Simulation summary

r2SCAN run on CoNi2Ga6 (P-3m1), (10-10) surface, 6.9 Å film finished: mean nearest-neighbour distance = 2.359 angstrom, geometric slab thickness excluding atomic radii = 5.636 angstrom, shortest interatomic distance = 2.323 angstrom
optPBE-vdW run on rock-salt ScS, Ta at the Sc position (TaSc), 1 in 16 finished: substitutional energy = 3.58 eV
HSE06+D3(BJ) run on monoclinic Bi2 Sb4 Se3 Te6 (Cm) finished: average electron effective mass = 0.10 m_0
PET-OMAD-S (machine-learned potential) run on orthorhombic Al1 N2 Sc1 (Pmc21) finished: compression modulus = 138 GPa